Simulation summary

r2SCAN+rVV10 predicts that the removal of one surface atom as ZrCl(g) on Cl-covered ZrN(100) at a coverage of 1.2 Cl atoms/nm², starting from the clean surface (0.84 nm² supercell) (remark: not checked against measurements; an upper bound) has a removal energy (at the easiest site found, with any ligands taken from the surface) of 8.70 eV.
r2SCAN+rVV10 predicts that the removal of one surface atom as AsCl3(g) on clean (110) surface of GaAs following HCl adsorption to a coverage of 8.9 molecules/nm² (1.35 nm² supercell) (remark: not checked against measurements; a rebuilt layer, which a real surface needn't reach; an upper bound) has a removal energy (at the easiest site found, with any ligands taken from the surface) of 5.70 eV.